First-principles data

r²SCAN+rVV10 run on benzene adsorbed on bare cubic TaN(100), distorted, coverage 0.65 per nm², intact (remark: the thin slab distorts; the surface is metastable, as it has a lower form) finished: deformation energy of the surface = 0.89 eV, deformation energy of the adsorbate = 2.15 eV, interaction energy of the deformed adsorbate and surface = -4.99 eV, nonlocal dispersion term of the adsorption energy = -0.65 eV
HSE06 ΔSCF on r²SCAN+rVV10 geometries run on α-cristobalite SiO2(101) with 4.9 single silanols per nm², C atom (in C2H5Cl3Ta; bonded to 2 H, C and Ta) of the adsorbed product of the step O-TaCl4* + BEt3 → O-TaEtCl3* + BEt2Cl (earlier: TaCl5 binds at O-H and loses Cl as HCl), coverage 0.61 per nm² (remark: its lab check passed, but had no case like this; the product may have lower forms) finished: core-level C 1s binding energy (from the vacuum level of the adsorbate-free surface, calibrated to one measured line) = 289.80 eV
ωB97M-V//ωB97X-D3(BJ) run on the gas-phase dissociation Ru(chd)(CO)3 → Ru(chd)(CO)2 + CO, chd: 1,3-cyclohexadiene (remark: not checked against measurements) finished: bond dissociation energy at 0 K = 1.62 eV
optB88-vdW//r²SCAN+rVV10 run on bare TiN(100), reaction [C4H4N]* + Ru(tmm)(CO)3 → [C4H4N]Ru(tmm)(CO)2* + CO (Ru(tmm)(CO)3 = tricarbonyl(trimethylenemethane)ruthenium) at a full inhibitor layer of pyrrole (bound by pyrrole → C4H4N* + ½ H2; 3.9 per nm²), 1.78 nm² cell (remark: not checked against measurements; other bonds change too) finished: reaction energy (from the separated reactants to the adsorbed products) = 0.44 eV, reaction energy (from the separated reactants to the separated products) = 0.67 eV
RPBE//rev-vdW-DF2 run on the reaction RhH(PF3)2* → RhH(PF3)* + PF3* on Rh(111) (remark: a bond is so stretched that an adsorbate may be little more than its pieces; a ligand is bound by another atom than usual) finished: activation barrier from the adsorbed reactant = 0.06 eV
r²SCAN+rVV10 on rev-vdW-DF2 geometries run on bare Mo(110), ordered monolayer of the carboxylic acid C13H26O2 (R-COOH → RCOO* + ½ H2, R = dodecyl), 4.09 molecules per nm², 2 per cell (remark: not checked against measurements) finished: work function of the uncoated surface = 4.77 eV
harmonic transition-state theory on r²SCAN+rVV10//rev-vdW-DF2 run on surface reaction Al(CH₃)₂Cl₂* + Ti(CH₃)Cl₂* ⟶ Ti(CH₃)₂Cl₂* + Al(CH₃)Cl₂* on the Al-terminated Al₃Ti(110) slab (remark: the same calculation in rev-vdW-DF2 missed its lab check on barriers; close to its periodic image, so may depend on the cell's size; only an estimate, as no saddle converged) finished: log10 of the backward rate constant in s⁻¹ (300 °C, per site at unit coverages) = -0.4
DFT (LDA) run on 5-layer stack of BN in Ab Bc Ab Ca Ab stacking, stacking notation starts at the bottom, capitals mark anions (remark: not checked against measurements) finished: valence band maximum relative to the vacuum above = -6.033 eV, conduction band minimum relative to the vacuum above = -1.970 eV
DFT (r2SCAN) run on substitutional F on the O site in amorphous In-Ga-O (In:Ga = 1:5) (remark: a learned potential made the glass; not checked against measurements; some of its traps are shallow in r2SCAN, and may ionise in a larger cell) finished: standard deviation over sites of the transition level (+1/-1) = 0.25 eV
harmonic transition-state theory on rev-vdW-DF2 run on the reaction Al(CH3CH(CH2)CH3)2Cl* → Al(CH3CH(CH2)CH3)2* + Cl* on Al-terminated θ-CuAl2(001) (remark: this method missed its lab check on barriers) finished: log10 of the forward rate constant in s⁻¹ (200 °C) = 9.7, log10 of the forward rate constant in s⁻¹ (300 °C) = 10.3, log10 of the forward rate constant in s⁻¹ (400 °C) = 10.7, log10 of the backward rate constant in s⁻¹ (300 °C, per site at unit coverages) = 11.8, log10 of the reaction probability per collision from the gas (300 °C) = 0.0
HISS run on threefold-coordinated Si atom bonded to two Si and one O, close to the interface of HfO₂/SiO₂ on Si(001), 0.5 Å above the lower Si(001)/SiO₂ interface, in the Si, interface 4 (remark: one site in one model; one charge is only metastable; the same calculation in HSE06 failed its lab check) finished: transition level above valence band of Si (0/-1) = 1.45 eV
r²SCAN-D4//ωB97X-D3(BJ) run on gas-phase dipolar dissociation e⁻ + ZrCl₄(PH₃) → ZrCl₄⁻ + PH₃⁺ + e⁻ (remark: not checked against measurements) finished: thermochemical threshold energy at 0 K = 8.54 eV